Computed values

Compound & Symmetry & System & Theory & Result \\
\hline
2H-AlN & - & zinc–germanium complex (Zn$_{Al}$–Ge$_{Al}$) & PBE0 & binding energy (positive if they attract) (Ge_Al(+1) + Zn_Al(0) → Ge_Al–Zn_Al(+1)) 0.11 eV; binding energy (positive if they attract) (Ge_Al(+1) + Zn_Al(-1) → Ge_Al–Zn_Al(0)) 0.60 eV; binding energy (positive if they attract) (Ge_Al(-1) + Zn_Al(-1) → Ge_Al–Zn_Al(-2)) -0.23 eV \\
Zn0.75Fe0.25Cr2O4 & Fd-3m & random alloy & r2SCAN+U & mean sizes of spin moments in atomic spheres (Fe) 3.32 μB; mean sizes of spin moments in atomic spheres (Cr) 2.43 μB \\
C$_{12}$H$_{8}$Ca$_{2}$O$_{6}$(001) surface & P2$_{1}$/c & outermost layer H$_{2}$O (out of C$_{2}$H$_{2}$O), subsurface CaC$_{2}$H, C, 2 C (out of C$_{2}$H$_{2}$O) and CO$_{2}$ & r2SCAN+rVV10 & surface energy 0.45 J/m² \\
C15 Ir$_{2}$Y & - & Ir/Y site exchange, charge: 0 & r²SCAN & energy to exchange two nearby atoms 4.57 eV \\